ZnHfO$_3$ (R$\bar{3}$c), p-type carriers / r2SCAN + spin-orbit coupling / (PF/τ)_max (300 K) 16 ×10¹⁰ W/(m K² s) / (PF/τ)_max (600 K) 45 ×10¹⁰ W/(m K² s) / (PF/τ)_max (900 K) 66 ×10¹⁰ W/(m K² s)
LaIr$_4$B$_4$ (P4$_2$/n), p-type carriers / r2SCAN + spin-orbit coupling (remark: The undoped crystal's own electrons and holes change the coefficient by 10 μV/K or more up to 10²¹ per cm³ at 300 K, up to 10²¹ at 600 K and up to 10²¹ at 900 K, and the second set's often at heavier doping and lower temperature too. Those values, of which some even have their sign reversed, hang on the overlap, and on giving electrons and holes the same relaxation time. r2SCAN can close a real gap. HSE06 gives these bands no gap) / (PF/τ)_max (300 K) 0.18 ×10¹⁰ W/(m K² s) / (PF/τ)_max (600 K) 0.64 ×10¹⁰ W/(m K² s) / (PF/τ)_max (900 K) 1.9 ×10¹⁰ W/(m K² s)
paralstonite BaCa(CO$_3$)$_2$, p-type carriers / HSE06 + spin-orbit coupling / (PF/τ)_max (300 K) 13 ×10¹⁰ W/(m K² s) / (PF/τ)_max (600 K) 20 ×10¹⁰ W/(m K² s) / (PF/τ)_max (900 K) 19 ×10¹⁰ W/(m K² s)
MgGeSe2 (P-3m1), electrons / r2SCAN + spin-orbit coupling / (PF/τ)_max (300 K, abs(S) ≥ 100 μV/K) 15 ×10¹⁰ W/(m K² s) / (PF/τ)_max (600 K, abs(S) ≥ 100 μV/K) 70 ×10¹⁰ W/(m K² s)